Simulation summary

Am1 Fe1 K1 O6 Sr1 (F-43m) was studied in r²SCAN+U, where its energy of formation equals -2.33 eV per atom. Br6 Cs2 In1 Ti1 (C2/m) was studied in r²SCAN+U+rVV10, where its nearest neighbours (Ti–Br) equals 2.59 Å, its nearest neighbours (In–Br) equals 3.11 Å and its nearest neighbours (Cs–Br) equals 3.70 Å.